Simulation summary

In-Ga-Zn oxide (amorphous, 1:4:1 metal atomic ratio), O atom (bonded to 1 In, 1 Ga and 2 Zn; 3.32 Å from the defect) at an O vacancy holding one H (charge -1; as H on metal; the missing O was bonded to 2 Ga; nearest metals Ga at 1.9 Å, Ga at 2.3 Å, Zn at 2.6 Å, Ga at 2.9 Å and Zn at 3.0 Å); LAK on r2SCAN geometries (remark: such values missed their lab check; a learned potential made the glass; metals trap two of the electrons, and in HSE06 such forms are almost never as stable as charge +1; the sign means little, as η is near 1); oxygen-17 quadrupolar coupling C_Q 2.12 MHz